Computed values

Compound & System & Functional & Remark & Minimum removal energy over the sites sampled, any ligands coming from the surface [eV] \\
\hline
initially bare wurtzite ZnO(10-10), after replacing 1.5 O per nm² by 2 F each & removal of one surface atom as ZnF2(g), 1.34 nm² cell & rev-vdW-DF2//r2SCAN+rVV10 & not checked against measurements; an upper bound & 2.99 \\
rearranged form of amorphous InGaZnO4 with OH, after adsorbing 6.9 HF per nm² & removal of one surface atom as InF3(g), 1.16 nm² cell & r2SCAN+rVV10 & not checked against measurements; a rebuilt layer, which a real surface needn't reach; an upper bound; one patch of a glass that a learned potential made & 5.53 \\
NH$_2$/NH-terminated a-Si$_3$N$_4$ with 5.2 HCl/nm² adsorbed (rearranged structure) & removal of one surface atom as SiCl4(g), periodic surface cell, 1.16 nm² in area & rev-vdW-DF2//r2SCAN+rVV10 & not checked against measurements; a rebuilt layer, which a real surface needn't reach; an upper bound; one patch of a glass that a learned potential made & 4.20 \\
F/Mo(100) with 20.2 F atoms nm⁻² adsorbed on the originally clean surface & removal of one surface atom as MoF3(g), periodic surface cell, 0.79 nm² in area & RPBE//r2SCAN+rVV10 & not checked against measurements; a rebuilt layer, which a real surface needn't reach; an upper bound; r2SCAN+rVV10's magnetism here may be an artefact & 2.41 \\
initially bare Ge(100), with buckled dimers (p(2×2)), after adsorbing 9.4 H per nm² & removal of one surface atom as GeH2(g), 1.28 nm² cell & HSE06//r2SCAN+rVV10 & not checked against measurements; a rebuilt layer, which a real surface needn't reach; an upper bound & 3.72 \\
initially bare diamond(100), with symmetric dimers (2×1), after adsorbing 15.8 H per nm² & removal of one surface atom as CH2(g), 1.01 nm² cell & rev-vdW-DF2//r2SCAN+rVV10 & not checked against measurements; an upper bound; r2SCAN+rVV10's magnetism here may be an artefact & 10.27 \\
ML-MoS$_2$ with a substitutional Cl density of 1.4 nm⁻² on S sites & removal of one surface atom as SCl2(g), periodic surface cell, 1.40 nm² in area & HSE06//r2SCAN+rVV10 & not checked against measurements; an upper bound & 6.76 \\
F-substituted hydroxylated α-Al$_2$O$_3$(0001), initially 15.3 bridging OH per nm², with 5.1 per nm² of them replaced by F & removal of one surface atom as AlF3(g), periodic surface cell, 1.37 nm² in area & r2SCAN+rVV10 & not checked against measurements; an upper bound & 5.45 \\
4H-SiC(0001), with one H on each top Si atom, after adsorbing 6.1 O per nm² & removal of one surface atom as Si(g), periodic surface cell, 0.98 nm² in area & HSE06//r2SCAN+rVV10 & not checked against measurements; a rebuilt layer, which a real surface needn't reach; an upper bound; on the hexagonally stacked one of this polytype's two terraces; this coverage is unstable against its neighbours, or a lower structure was missed & 11.19 \\
Cl/Pd(110) with 4.7 Cl atoms nm⁻² adsorbed on the originally clean surface & removal of one surface atom as Pd(g), periodic surface cell, 0.86 nm² in area & RPBE//r2SCAN+rVV10 & not checked against measurements; an upper bound; its electronic state is in doubt; r2SCAN+rVV10's magnetism here may be an artefact & 3.36 \\
surface formed by adsorbing HCl on bare rutile SnO$_2$(110) at an areal density of 3.1 nm⁻² & removal of one surface atom as SnCl4(g), periodic surface cell, 1.29 nm² in area & HSE06//r2SCAN+rVV10 & not checked against measurements; an upper bound; sensitive to the slab's thickness & 6.43 \\
H-passivated Si(111) slab, one H per top Si atom, with 5.2 HCl per square nanometre adsorbed on it & removal of one surface atom as SiCl3(g), periodic surface cell, 1.15 nm² in area & rev-vdW-DF2//r2SCAN+rVV10 & not checked against measurements; a rebuilt layer, which a real surface needn't reach; an upper bound & 3.35 \\
F/Ru(0001) with 11.9 F atoms nm⁻² adsorbed on the originally clean surface & removal of one surface atom as RuF4(g), periodic surface cell, 0.76 nm² in area & rev-vdW-DF2//r2SCAN+rVV10 & not checked against measurements; an upper bound & 5.11 \\
initially clean NiSi(010) (Pnma setting, b the shortest axis) after adsorption of 10.6 I/nm² & removal of one surface atom as NiI(g), periodic surface cell, 1.13 nm² in area & rev-vdW-DF2//r2SCAN+rVV10 & not checked against measurements; a rebuilt layer, which a real surface needn't reach; an upper bound; the starting surface has a lower form & 4.23 \\
clean RuAl(110) surface after uptake of 12.0 O atoms/nm² & removal of one surface atom as RuO4(g), periodic surface cell, 1.00 nm² in area & RPBE//r2SCAN+rVV10 & not checked against measurements; a rebuilt layer, which a real surface needn't reach; an upper bound; r2SCAN+rVV10's magnetism here may be an artefact; this coverage is unstable against its neighbours, or a lower structure was missed & 9.67 \\
clean TiN(100) surface after uptake of 16.8 F atoms/nm² & removal of one surface atom as NF3(g), periodic surface cell, 0.71 nm² in area & RPBE//r2SCAN+rVV10 & not checked against measurements; a rebuilt layer, which a real surface needn't reach; an upper bound; the slab may be too thin & 12.97 \\
rearranged form of bare C54-TiSi2(001), after adsorbing 5.1 H per nm² & removal of one surface atom as Ti(g), periodic surface cell, 1.57 nm² in area & r2SCAN+rVV10 & not checked against measurements; an upper bound & 6.50 \\
Br/Al(110) with 17.8 Br atoms nm⁻² adsorbed on the originally clean surface & removal of one surface atom as AlBr(g), periodic surface cell, 0.90 nm² in area & rev-vdW-DF2//r2SCAN+rVV10 & not checked against measurements; a rebuilt layer, which a real surface needn't reach; an upper bound & 0.36 \\
S/Cu(110) with 5.6 S atoms nm⁻² adsorbed on the originally clean surface & removal of one surface atom as Cu(g), periodic surface cell, 0.72 nm² in area & RPBE//r2SCAN+rVV10 & not checked against measurements; an upper bound & 3.02 \\
HF/hydroxylated m-HfO$_2$(001), θ(HF) = 5.7 nm⁻², bridging OH before adsorption 7.6 nm⁻² & removal of one surface atom as H2O(g), periodic surface cell, 1.05 nm² in area & rev-vdW-DF2//r2SCAN+rVV10 & not checked against measurements; a rebuilt layer, which a real surface needn't reach; an upper bound & 0.91 \\
initially bare AlN(10$\bar{1}$0), after replacing 2.2 N per nm² by 3 Br each & removal of one surface atom as AlBr3(g), periodic surface cell, 0.93 nm² in area & rev-vdW-DF2//r2SCAN+rVV10 & not checked against measurements; an upper bound & 4.78 \\
hydroxylated anatase TiO2(001), with 4.7 terminal OH per nm², after adsorbing 6.2 HCl per nm² & removal of one surface atom as H2O(g), 1.28 nm² cell & RPBE//r2SCAN+rVV10 & not checked against measurements; an upper bound & -0.04 \\
I/Pt(111) with 3.7 I atoms nm⁻² adsorbed on the originally clean surface & removal of one surface atom as Pt(g), periodic surface cell, 0.80 nm² in area & r2SCAN+rVV10 & not checked against measurements; an upper bound & 6.79 \\
initially bare MgO(100), after replacing 2.8 O per nm² by 2 F each & removal of one surface atom as MgF2(g), 1.41 nm² cell & rev-vdW-DF2//r2SCAN+rVV10 & not checked against measurements; a rebuilt layer, which a real surface needn't reach; an upper bound & 4.71 \\